GaNiHf [#189]
functional: r²SCAN
ΔE$_f$: -0.67 eV per atom

AlScN$_2$(100) slab [#33]
functional: r²SCAN
E$_{vac}$ − E$_{VBM}$: 4.47 eV

Sn$_3$SiO$_8$ [#154]
functional: r²SCAN
ΔE$_f$: -1.84 eV per atom

Sn$_{24}$Ge$_7$O$_{40}$C [#1]
functional: r2SCANh
ΔE$_f$: -1.41 eV per atom

SrBaO$_2$ [#166]
functional: r2SCAN0
calculated smallest direct gap: 4.98 eV
density: 5.64 g/cm3
energy relative to competing phases: 24 meV/atom

CoTaSi(013) slab [#62], NM calculation
functional: r²SCAN
work function: 4.48 eV

Mo$_2$Nb$_3$O$_{12}$ [#60]
functional: r²SCAN
K$_0$: 62 GPa

Ba$_3$(AsO$_4$)$_2$ (barium arsenate) [#166]
functional: an optimally tuned hybrid (PBE-based)
tuned short-range exact-exchange mixing parameter: 29.4 %
⟨r²⟩ − ⟨r⟩² of the Wannier function used for tuning: 2.08 Å²

dolomite-type SrSnB$_2$O$_6$
functional: DD-RSH-CAM
bandgap calculated with the DD-RSH-CAM functional: 8.01 eV

AlZn$_2$Mo$_3$N [#227]
functional: r²SCAN
magnetic moment per atom: 0.00 Bohr magnetons per atom

GaAg$_5$ [#189]
functional: r2SCAN+rVV10
K$_0$: 110 GPa

InY$_3$O$_6$(111) slab [#1]
functional: r²SCAN
remark: may be polar
surface energy: 1.38 J/m^2